Computed values

V4TiC5 (R-3m) (+2% biaxial strain in the (0001) plane) was studied in SCAN+rVV10, where its density of states within about 0.2 eV of the Fermi level equals 0.388 states/eV per atom.